Crystal, Space group, System, Method, Result, measured
tetragonal CaY2H4O2, I4/mmm, -, DFT (r2SCAN), energy separation to the next band at the valence band maximum 2.16 eV; smallest vertical gap to the next band up among states near the conduction band edge 0.74 eV; minimum VB1–VB2 splitting over states near the VBM 2.00 eV, -
tetragonal Cs2PdCl2F3, I4/mmm, -, DFT (r2SCAN), enthalpy of formation -2.02 eV/atom, -
orthorhombic Sr2ScO2(AsO4), Cmc2_1, -, DFT (r2SCAN), static dielectric constant κ 9.5, -
cubic Ba3PCl3, Pm-3m, -, r2SCAN+D3, enthalpy of formation -2.39 eV/atom, -
orthorhombic PbI2, Pnma, -, "r2SCAN, of the electrons alone", Δn 0.238; index of refraction 2.618, PbI2 (P-3m1): refractive index 2.7
MgInCl3, Pnma, "gap: G0W0, wavelength: 230, thickness: 500", "r2SCAN+rVV10 with independent particles and G0W0's gap, where absorption reaches 1 per μm", photon energy at α = 1 × 10⁴ cm⁻¹ 3.86 eV, -
orthorhombic CdIn2Te2, Cmc2_1, -, hybrid DFT (HSE06), calculated band gap 0.20 eV, -
tetragonal Ac2HgCdGa6, P-4m2, -, DFT (PBEsol), mean atomic volume 22.0 Å³/atom, -